DFT results

compound  system  functional  d(Rh–N_ring) [Å]  shortest Rh–OH2 bond length [Å]  longest Rh–O(H2O) bond [Å]
aqueous species Rh(C2H3N3)(H2O)5³⁺  octahedral, singlet, ligand bound by 1 ring N, protonated at ring N; ligand, in any protonation state: 1,2,4-triazole  B3LYP-D4/C-PCM with no outer waters  1.992  2.040  2.085